Computed values

A (11-20) slab of RuRhCoAl (P3m1, No. 156) (d_slab = 6.8 Å) was studied in HISS (remark: doubtful: it includes the strain energy of another functional's geometry), where its surface formation energy equals 2.04 J m⁻².